First-principles data

* second intermediate in the aqueous cleavage of the Si-B bond of SiF3-BH3⁻ (a cluster model of boron-doped silicon) by water, 3 further explicit waters, in pure water, associative path; at this point: adduct: ωB97M-V/SMD//B3LYP-D4 Wiberg bond index of the Si–B bond to the leaving group 0.33, IAO charge on the central Si atom 1.95 e, leaving-boron IAO charge -0.35 e, bond order (Wiberg) of the new Si–O linkage 0.70
* the second transition state in the aqueous cleavage of the Si-B bond of SiF3-BH3⁻ (a cluster model of boron-doped silicon) by HF2⁻, 3 further explicit waters, etchant at 1 mol/L, associative path; at this point: H transfer: ωB97M-V/SMD//B3LYP-D4 (remark: continuum solvation is poor at so high a charge) Wiberg bond index of the Si–B bond to the leaving group 0.73, IAO charge on the central Si atom 1.80 e, leaving-boron IAO charge -0.75 e